First-principles data

r²SCAN predicts that orthorhombic Ta2Pt2GeSi in Pmc21 has an enthalpy of formation of -0.6 eV per atom.
optB88-vdW gives Ti5Fe4Au in P4/mmm an enthalpy of formation of -0.4 eV per atom.
HSE predicts that Cu7Cd in Fm-3m has an enthalpy of formation of 0.0 eV per atom.
rSCAN gives Cd4ScAlO7 in P63/mmc (remark: doubtful: it includes the strain energy of another functional's geometry) an enthalpy of formation of -2.0 eV per atom.
GGA-PBEsol predicts that Ni3Al5 in Cmmm has an enthalpy of formation of -0.4 eV per atom.
mBEEF gives tetragonal Mn2CuNiSe4 in P-42m (remark: doubtful: it includes the strain energy of another functional's geometry) an enthalpy of formation of -0.4 eV per atom.
PET-OMat-S (machine-learned potential) gives cubic MgErNi4 in F-43m an enthalpy of formation of -0.4 eV per atom.
MS-PBEl gives tetragonal ZrCd2Sb in I-4m2 an enthalpy of formation of -0.2 eV per atom.
GGA-PBEsol predicts that MgRh6Cu in C2/m has an enthalpy of formation of -0.1 eV per atom.
HSE predicts that MgNbFeAl in F-43m has an enthalpy of formation of 0.3 eV per atom.
DFT-LDA gives hexagonal MoNi3 in P63/mmc (remark: doubtful: it includes the strain energy of another functional's geometry) an enthalpy of formation of -0.1 eV per atom.
rVV10 predicts that orthorhombic Sr2InBi5 in Cmmm has an enthalpy of formation of -0.4 eV per atom.
GGA-PBEsol predicts that orthorhombic MnFe2Sn3 in Cmmm has an enthalpy of formation of -0.1 eV per atom.
vdW-DF3-opt1 gives RuAu7 in Fm-3m an enthalpy of formation of 0.2 eV per atom.
RPA@r2SCAN predicts that HfTa2S2Se4 in P3m1 has an enthalpy of formation of -1.1 eV per atom.
r2SCAN+D3(BJ) gives monoclinic Cu2As2SeS in Pc an enthalpy of formation of -0.1 eV per atom.